Simulation summary

formula  symmetry  system  measured  method  remark  result
CuAlO$_{2}$ doped with magnesium (10^20.3 atoms/cm³) and silver (10^16 atoms/cm³) at a growth temperature of 1100 °C, an anion share of 1 and a copper share of 0.9  -  -  -  Ours   (r²SCAN)  in holes, at the solubility limit  base-10 logarithm of the doping limit per cm³ 20.69
Nd<sub>3</sub>YTi<sub>4</sub>O<sub>14</sub>  R-3m  (11-20) face  -  r²SCAN  4f levels left out  ionization potential (IP) 5.91 eV
Rb<sub>2</sub>Li<sub>3</sub>GaO<sub>4</sub>  Ibam  -  -  r²SCAN  -  mass density 4.00 g/cm3; energy relative to the most stable decomposition products -33 meV atom⁻¹; atomization energy per atom 3.98 eV per atom
CsNi<sub>2</sub>S<sub>4</sub>  R-3m  (0001) face  -  GGA-PBE  -  surface energy σ 0.18 J/m2
Y2Rh5B2Sb  P4/mbm  -  -  GGA-PBEsol  -  mass density 9.55 g/cm3; electronic density of states at the Fermi level N(E<sub>F</sub>) 0.28 per eV per atom
CaYPt<sub>2</sub>  Fm-3m  (111) face  -  r²SCAN  -  surface energy σ 1.12 J/m2
TiNiSi-type YbPdSb  -  (210) face  -  RPBE  -  E<sub>ads</sub>(dissociated CH<sub>4</sub>, adjacent fragments, RPBE) 1.38 eV
ScNi<sub>2</sub>Si<sub>2</sub>  I4/mmm  -  -  r²SCAN  -  magnetic moment per atom 0.00 μ_B/atom
HfFe<sub>2</sub>Si<sub>2</sub>  I4/mmm  (001) face  -  RPBE  relaxed again to a c axis 12% shorter than its try's  energy of hydrogen adsorption with the revised Perdew–Burke–Ernzerhof (RPBE) functional -0.15 eV; energy of nitrogen adsorption with the revised Perdew–Burke–Ernzerhof (RPBE) functional -0.86 eV; DFT-RPBE ΔΔE_ads(H − N) 0.72 eV
orthorhombic Ca2Si  Pnma  -  band gap = 0.9 eV (298 K)  r²SCAN+rVV10  -  calculated E<sub>g</sub> 0.48 eV
Cs<sub>2</sub>ZrF<sub>6</sub>  P-3m1  -  -  HSE  -  calculated E<sub>g</sub> 9.22 eV
delafossite CuInO<sub>2</sub>  R-3m  -  -  HSE  -  calculated E<sub>g</sub> 1.72 eV
SrSc<sub>4</sub>Si<sub>4</sub>  Pmmn  -  -  r²SCAN  -  calculated E<sub>g</sub> 0.00 eV
LaRu<sub>2</sub>Si<sub>2</sub>  I4/mmm  -  -  GGA-PBE  -  cell volume per atom 18.0 Å³/atom
K<sub>5</sub>InO<sub>4</sub>  Pmmn  -  -  r²SCAN  -  magnetic moment per atom 0.00 μ_B/atom
B-doped diamond (C) with a dopant concentration of 10^20.35 cm⁻³, annealed at 700 °C after growth at 1700 °C and a hydrogen pressure of 10^−1 bar  -  -  -  Ours   (r²SCAN)  hydrogen from H2 or its compound with the anion, whichever gives it the lower chemical potential  log10 of the hole concentration in cm⁻³ 20.35; supersaturation in energy terms 0.0559 eV